{"formula": "TiReSi", "sg": "P6̄2m", "case": "cell and coordinates from the r²SCAN meta-GGA", "xc": "HSE", "average Fermi velocity [×10⁵ m/s]": 4.71}